We ran LAK on r²SCAN+rVV10 geometries on Re-doped 2H-MoTe2 (P63/mmc) with 4.17% of Mo sites substituted (5.4×10²⁰ cm⁻³) (bulk layered crystal, periodic array of neutral dopants, at the undoped r2SCAN+rVV10 lattice, site symmetry mm2, no spin-orbit coupling) (remark: not checked against measurements; another form is close in energy, and other methods may prefer it) and found that its doping-induced valence band edge shift (aligned at the host cores) is -0.028 eV, its spectral weight retained by the valence band edge is 95 %, its proportion of the VBM wavefunction residing on Re is 3.5 %, its exchange splitting of the valence band maximum (minority minus majority spin) is 0.042 eV, its host-core-aligned shift of the conduction band minimum (CBM) with doping is -0.016 eV and its unfolded spectral weight of the conduction band minimum is 89 %.
When B at the Σ9 (221)[1-10] symmetric tilt grain boundary in fcc Cu (solute in interstitial positions, 1.3 per nm² of boundary area) is calculated with LAK + Landauer transport (remark: the same calculation in r2SCAN missed its lab check on pure metals' clean boundaries; may not be converged), the excess specific resistance relative to the clean boundary is 0.017 fΩ m², the area-normalized resistance is 0.272 fΩ m², the mean electron reflection probability is 23.6 % and the Landauer G/A is 0.8686 ×10¹⁵ S/m².
We ran ωB97M-V//r²SCAN+rVV10 on the reaction Si-H* + AlMe3 → Si-AlMe2* + CH4 (ligand exchange on a hydrogen-ended surface) on Si0.5Ge0.5(100)-(2×1), with one H on each dimer atom (1.22 nm² cell) (remark: not checked against measurements; one random arrangement of the alloy) and found that its E_ads of the unreacted molecule (negative = bound) is -0.57 eV, its energy of reaction between isolated reactants and isolated products is -0.63 eV, its ΔE_rxn from the separated reactants to the adsorbed products, prior to desorption is -0.87 eV and its product desorption energy is 0.25 eV.
When the (11-24)[1-100] STGB in hcp Ru is calculated with r2SCAN, the nearest-neighbor Ru-Ru distance (shortest) is 2.32 Å.
When a polar o-phase (Pca21) Hf0.5Zr0.5O2 (111) layer between two grounded Rh (111) contacts (ordered alloy, 8 cation layers thick, Rh (fcc) strained to the film's in-plane lattice, single-domain state, abrupt interfaces, polarization zero at cubic fluorite, layer 1 on the negative bound-charge side) is calculated with r²SCAN+rVV10 (remark: not checked against measurements), the DOS at the Fermi level in cation layer 7 is 0.0043 per eV per cation and the DOS at the Fermi level in cation layer 8 is 0.078 per eV per cation.
When Ge-H bond cleavage in GeH(SiH3)(OH)-H (SiGe cluster model) by aqueous OH⁻ (plus 3 explicit H2O, etchant conc. 1 M, proceeding associatively) is calculated with LC-ωPBE-D3(BJ)/SMD//B3LYP-D4 (remark: this method missed its lab check; the change with temperature is unreliable; rough, as its top isn't a saddle; ωB97M-V's barriers for Ge and SiGe are far above those from measured etch rates), the lg(k/s⁻¹) per bond from Eyring theory at 80 °C and c(etchant) = 1 mol/L is -4.8.
We ran LC-ωPBE-D3(BJ)/SMD//B3LYP-D4 on the aqueous reaction Si(OCH3)3(CH2OC(O)(CH2CH2CH3)) + H2O → Si(OH)(OCH3)2(CH2OC(O)(CH2CH2CH3)) + CH3OH (undissociated molecules at 1 mol/L in pure water, no explicit solvent) (remark: checked against only a few measurements) and found that its free energy of reaction ΔGr (T = 25 °C) is -13.0 kJ/mol.
We ran transition-state theory on r²SCAN-D4//PBE0-D3(BJ) on the gas-phase reaction La(OtBu)3 → La(OH)(OtBu)2 + Me2C=CH2 (remark: not checked against measurements) and found that its log10 k∞ (s⁻¹) at 200 °C is -15.4, its log10 k∞ (s⁻¹) at 300 °C is -10.3 and its log10 k∞ (s⁻¹) at 400 °C is -6.8.
We ran r²SCAN + spin-orbit coupling + Boltzmann transport with a constant mean free path on HfIrGe (Pnma) (DFT-r2SCAN optimised structure, b0 < a0 < c0) (remark: not checked against measurements) and found that its Δρ⊥/ρ0 (orbital, averaged over three axes, Bλ = 100 T·nm) is 1.3 %, its Δρ⊥/ρ0 (orbital, averaged over three axes, Bλ = 1000 T·nm) is 45 %, its relative resistivity change from orbital motion in a longitudinal magnetic field, averaged over three axes at Bℓ = 100 T nm is 0.53 % and its relative resistivity change from orbital motion in a longitudinal magnetic field, averaged over three axes at Bℓ = 1000 T nm is 13 %.
When HfSi2 (hafnium disilicide) (Cmcm) is calculated with RPBE + defect scattering theory (remark: not checked against measurements; may not be converged with the cell's size), the off-stoichiometry residual resistivity coefficient per at.% Hf excess at low defect concentration, for V_Si vacancies on the 4c site with a shortest contact to Si (2.39 Å) is 85.2 μΩ·cm.
When SiMe2(NMe2)2 adsorbed on W(110), with half a layer of O in threefold hollows (2×1) (intact molecule, surface coverage 0.88 nm^-2) is calculated with vdW-DF2 (remark: not checked against measurements), the adsorption energy, defined as E(adsorbate/surface) − E(surface) − E(free adsorbate) is -0.65 eV.
We ran r²SCAN+rVV10//PBE0-D3(BJ) on the gas-phase reaction SiHF3 → SiF2 + HF (remark: the same calculation in ωB97M-V missed its lab check on main-group barriers) and found that its enthalpy barrier at 298 K for one step is 351.9 kJ/mol.
When the gas-phase ion-pair formation e⁻ + SnF4(C2H4) → SnF4⁻ + C2H4⁺ + e⁻ is calculated with PBE0-D3(BJ)//ωB97X-D3(BJ) (remark: not checked against measurements), the thermochemical threshold Eth(0 K) is 8.08 eV.
When polar orthorhombic (Pca21) Hf0.5Zr0.5O2 with Gd on 6.25% of the cation sites and compensating vacancies on 1.56% of the O sites ((001) film at +3% biaxial strain, one quasi-random Hf15Zr15Gd2O63 cell, single domain, axis 1 the long one and 3 along the polarization as counted from fluorite) is calculated with r²SCAN+rVV10 (remark: not checked against measurements), the elastic constant C44 is 77 GPa, the elastic constant C55 is 42 GPa and the elastic constant C66 is 80 GPa.
We ran r²SCAN + Boltzmann transport with a constant mean free path on Pd5AgP (P4/mmm) (r2SCAN-relaxed structure) (remark: this method missed its lab check; the bands' parts of the mean Hall coefficient nearly cancel, so unequal scattering could change even its sign) and found that its apparent carrier conc. n_Hall at 295 K (from magnitude of avg. RH) is 3.80 ×10²² cm⁻³ and its Hall mobility at 295 K divided by the mean free path in nm is 1.26 cm2/V·s.
When gaseous RuO2(OH)2⁺ (doublet, cation of: dihydroxodioxoruthenium) is calculated with ωB97X-D3(BJ), the Hirshfeld charge of the ruthenium atom is 1.14 e, the least positive Hirshfeld partial charge on a single terminal oxygen at the ruthenium center is -0.11 e, the highest Hirshfeld charge on a terminal O atom bonded to the central Ru is -0.10 e, the Hirshfeld charge per hydroxo ligand is 0.04 e, the Hirshfeld spin population on the Ru atom is 0.38 and the minimum Hirshfeld spin population ρs among O atoms bonded only to the central Ru is -0.04.